DFT results

Crystal & Symmetry & Case & Method & Remark & Result \\
\hline
amorphous In₂O₃ & - & O atom (neighbours In at 2.11 Å (which has 5 O), In at 2.18 Å (5 O), In at 2.27 Å (6 O), In at 2.27 Å (6 O); 2.71 Å from the defect) at an O vacancy (charge 0; the missing O was bonded to 4 In; nearest metals In at 2.0 Å, In at 2.1 Å, In at 2.3 Å, In at 2.8 Å and In at 3.4 Å) & HSE06 on r2SCAN geometries & such values missed their lab check; a learned potential made the glass; the structure isn't a minimum in HSE06; it may ionize in a larger cell; the sign means little, as η is near 1 & quadrupole coupling C_Q of ¹⁷O -1.90 MHz; field-gradient asymmetry η 0.89 \\
interstitial C near the interface of nitrided SiO2 on the polar faces of 4H-SiC & - & 5.9 Å into the 4H-SiC from interface 1, the Si face, (0001), of 4H-SiC against nitrided SiO2, bonded to 1 C + 2 Si at charge +2, bonded to 1 C + 3 Si at charge -2 & TASK & one site in one model; its rebonding leaves an atom further out short of a bond; the same calculation in HSE06 missed its lab check & effective correlation energy U (charge 0) 0.81 eV; effective correlation energy U (charge -1) 0.03 eV \\
adsorbate-free, SrO-terminated (001) slab of tetragonal SrTiO₃ & - & etch step CF3I(g) → CF3 (on 1 O and 2 Sr) + I (on 2 Sr), with the surface's Ti-O, Sr-O and Sr-O parted (CF3I breaking its C-I bond), in-plane supercell area: 1.21 nm2 & transition-state theory on rev-vdW-DF2//r2SCAN+rVV10 & not checked against measurements & log10 of the rate of crossing the barrier in s⁻¹ (from the gas at 1 Torr, per free site, 250 °C) -6.0; log10 of the rate of crossing the barrier in s⁻¹ (from the gas at 1 Torr, per free site, 600 °C) -2.7; log10 of the rate constant of crossing the barrier in s⁻¹ (from the adsorbed state, 25 °C) -14.5; log10 of the rate constant of crossing the barrier in s⁻¹ (from the adsorbed state, 250 °C) -2.8; log10 of the rate constant of crossing the barrier in s⁻¹ (from the adsorbed state, 600 °C) 3.5 \\
lead zirconate (PbZrO₃) & Pbam & Ag dopant on a Zr site & r2SCAN with HSE06 band edges & less sure for a partly filled d or f shell; the host's gap is unsure & transition level above valence band (0/-1) 0.70 eV; transition level below conduction band (0/-1) 3.16 eV; transition level above valence band (-1/-2) 1.04 eV; transition level below conduction band (-1/-2) 2.82 eV; transition level above valence band (-2/-3) 1.31 eV; transition level below conduction band (-2/-3) 2.54 eV \\